First-principles data

According to hybrid DFT (HSE06), ordered In0.25Ga0.5Al0.25Sb in P3m1 (remark: doubtful: it includes the strain energy of another functional's geometry) has a formation energy of -0.23 eV per atom.
According to MACE-MPA-0 (machine-learned potential), CuInSiTe4 in I-4 has a volume of 32.3 Å³ per atom.
According to DFT-PBEsol, TiTaP in Pmmn (lattice fixed to that of TiVP) has a mean distance to the nearest neighbour of 2.382 Å and a mean distance from the Ta site to its 8 nearest neighbours of 2.510 Å.
At the DFT (r2SCAN) level, Sc3CoIn2 in P4/mmm (biaxially strained by -2.4% in the (110) plane) (remark: doubtful) shows a density of states within about 0.2 eV of the Fermi level of 0.327 states/eV per atom and an energy relative to the unstrained cell of 13.09 meV/atom.
At the DFT-PBEsol level, RbLiWO4 in I-4 shows a shear modulus (Hill average) of 10.72 GPa, a Young's modulus (Hill average) of 27.46 GPa, an elastic constant C11 of 49.02 GPa, an elastic constant C12 of 12.84 GPa and an elastic constant C13 of 13.25 GPa.
At the rVV10 level, HfSTe in R-3m shows a formation energy of -1.21 eV per atom.
At the DFT (LDA) level, SnBi2Te4 in R-3m shows a volume of 32.4 Å³ per atom.
According to MS0, Rb2SnHg2Te4 in C2/m has a volume of 36.6 Å³ per atom.
At the DFT (r2SCAN) level, NaPtPS4 in I4/mcm shows a hole mass (harmonic mean over directions) of 1.439 m_e and a highest zone-centre vibration of the computed cell of 577.6 cm⁻¹.
At the hybrid DFT (HSE06) level, Na2PtSe2 in Cmc21 shows a volume of 22.8 Å³ per atom.
At the DFT (r2SCAN) level, ordered Mg0.25Zn0.75S0.25Te0.5Se0.25 in Pmm2 shows a density of 4.736 g/cm³, a mean distance to the nearest neighbour of 2.488 Å, a lattice constant a of 4.189 Å, a lattice constant b of 8.365 Å, a lattice constant c of 5.870 Å and a mean distance from Se to its 4 nearest neighbours of 2.540 Å.
At the DFT-PBEsol level, WTiSi3C5 in P3m1 (ε_[11-20] = -0.8%, uniaxial) (remark: without LO-TO splitting) shows a highest zone-center phonon of 819 cm⁻¹.